At the r2SCAN+rVV10 level, the etch step (*O)3Si(OH) + H2O(g) + H2O(g) → (*O)2Si(OH)2 + *OH + H2O(g) (H2O breaking the Si-O back bond, with a second H2O as the proton's relay) on amorphous SiO2 with 4.1 OH per nm² (at a site where one Si atom starts bonded to O at 1.59, O at 1.61, O at 1.64, O at 1.65 Å, 1.45 nm² cell) (remark: one patch of a glass that a learned potential made; one site of one small amorphous model; the surface is metastable, as it has a lower form) shows a new Si–O bond length in the product of 1.63 Å and a new O–H bond length in the product of 0.97 Å.